Computed values

formula  case  theory  remark  result
TiN(100) (clean surface)  reaction [C6H6N]* + Ru(acac)2(CO)2 → [C6H6N]Ru(acac)2(CO)* + CO (Ru(acac)2(CO)2 = bis(acetylacetonato)dicarbonylruthenium) at a full inhibitor layer of aniline (bound by aniline → C6H6N* + ½ H2; 4.5 per nm²), 1.78 nm² cell, gas at 10 Pa  transition-state theory on optB88-vdW//r²SCAN+rVV10  not checked against measurements; from a constrained structure, not a true saddle; the final products' energy is unknown; with estimated vibrations  log10 of the net rate per site in s⁻¹, ignoring competing reactions (150 °C) -66.8; log10 of the net rate per site in s⁻¹, ignoring competing reactions (250 °C) -55.0; log10 of the net rate per site in s⁻¹, ignoring competing reactions (350 °C) -47.0
amorphous SiO2 with 4.1 OH per nm²  reaction C10H23Si* + H2 → C10H24Si + H* at a full inhibitor layer of (dimethylamino)dimethyl(octyl)silane (bound by SiMe2(nOct)(NMe2) + H* → SiC10H23* + C2H7N; 2.8 per nm²), 1.45 nm² cell, gas at 10 Pa  transition-state theory on ωB97M-V//r²SCAN+rVV10  r2SCAN+rVV10 missed its lab check on layers' densities and losses; crowded by its periodic images; one patch of a glass that a learned potential made; the reference surface relaxed to a lower form; the slab has a lower form  log10 of the net rate per site in s⁻¹, ignoring competing reactions (150 °C) -27.9; log10 of the net rate per site in s⁻¹, ignoring competing reactions (250 °C) -22.1; log10 of the net rate per site in s⁻¹, ignoring competing reactions (350 °C) -18.2; log10 of the net rate per site in s⁻¹, ignoring competing reactions (450 °C) -15.3
clean c-TaN(100), distorted  reaction MoO2Br2 → MoOBr2* + O*, 1.54 nm² cell, gas at 10 Pa  transition-state theory on optB88-vdW//r²SCAN+rVV10  r2SCAN+rVV10 missed its lab check on sticking probabilities; a higher saddle may lie on the way; a structure isn't fully relaxed; its electronic state is in doubt; other bonds change too; the ideal slab's distortion is peculiar to this cell; the product can fall back, so it assumes a further step that takes 1 s; the product is barely a minimum; the saddle may be that of another motion; with estimated vibrations  log10 of the net rate per site in s⁻¹, ignoring competing reactions (150 °C) -11.7; log10 of the net rate per site in s⁻¹, ignoring competing reactions (250 °C) -9.3; log10 of the net rate per site in s⁻¹, ignoring competing reactions (350 °C) -7.7; log10 of the net rate per site in s⁻¹, ignoring competing reactions (450 °C) -6.5
bare ruthenium(0001)  reaction C5H7N2* + H2 → IMe + H* at a full inhibitor layer of 1,3-dimethylimidazol-2-ylidene (bound by IMe → C5H7N2* + ½ H2; 3.8 per nm²), 1.57 nm² cell, gas at 10 Pa  transition-state theory on rev-vdW-DF2//r²SCAN+rVV10  r2SCAN+rVV10 missed its lab check on layers' densities and losses; a barrierless path may exist; the loss may only thin the layer; the saddle may be that of another motion  log10 of the net rate per site in s⁻¹, ignoring competing reactions (150 °C) -7.0; log10 of the net rate per site in s⁻¹, ignoring competing reactions (250 °C) -3.9; log10 of the net rate per site in s⁻¹, ignoring competing reactions (350 °C) -2.0; log10 of the net rate per site in s⁻¹, ignoring competing reactions (450 °C) -0.9